DFT results

Sr3ZrV2O9 (C2) by r²SCAN+U → largest sphere-integrated spin magnetisation 0.75 Bohr magnetons, energy of the most stable non-altermagnetic spin configuration with respect to the most stable altermagnetic one -27 meV per magnetic atom
UWB4 (Pbam, No. 55) by r2SCAN → largest sphere-integrated spin magnetisation 1.56 Bohr magnetons, energy of the most stable non-altermagnetic spin configuration with respect to the most stable altermagnetic one -38 meV per magnetic atom
Sr6PaO8 (Fm-3m) by r2SCAN → largest sphere-integrated spin magnetisation 0.61 Bohr magnetons
Ba2N2Te (C2/m, No. 12) by r²SCAN+rVV10 → largest sphere-integrated spin magnetisation 0.23 Bohr magnetons
VF3·3H2O (R3m, No. 160) by r²SCAN+U+rVV10 → largest sphere-integrated spin magnetisation 1.53 Bohr magnetons
K2BrCl8 (P-1) by r²SCAN+rVV10 → largest sphere-integrated spin magnetisation 0.17 Bohr magnetons
CaIrVO6 (C2/c, No. 15) by r2SCAN → largest sphere-integrated spin magnetisation 0.72 Bohr magnetons
Ba2MnNbO6 (I4/mmm, No. 139) by r²SCAN+U → largest sphere-integrated spin magnetisation 3.34 Bohr magnetons
Y2CoNiC (P4/mmm, No. 123) by r2SCAN → largest sphere-integrated spin magnetisation 0.93 Bohr magnetons
NaGdPo2 (R-3m, No. 166) by r²SCAN+rVV10 → largest sphere-integrated spin magnetisation 7.05 Bohr magnetons
CuZn(SO4)2 (P21/c, No. 14) by r²SCAN+U → largest sphere-integrated spin magnetisation 0.75 Bohr magnetons, average spin splitting in the highest 1 eV of occupied states 0.017 eV, average spin splitting in the lowest 1 eV of unoccupied states 0.001 eV, energy of the most stable non-altermagnetic spin configuration with respect to the most stable altermagnetic one 0.0 meV per magnetic atom
Sc2FeRu2Rh3B2 (Pbam, No. 55) by r2SCAN → largest sphere-integrated spin magnetisation 3.32 Bohr magnetons, average spin splitting in the highest 1 eV of occupied states 0.024 eV, average spin splitting in the lowest 1 eV of unoccupied states 0.029 eV, largest transport spin polarization 6 %, energy of the most stable non-altermagnetic spin configuration with respect to the most stable altermagnetic one -1.3 meV per magnetic atom